Computed values

With r²SCAN, we obtain for CuPS (Pnma, No. 62) a bulk elastic modulus of 88 GPa.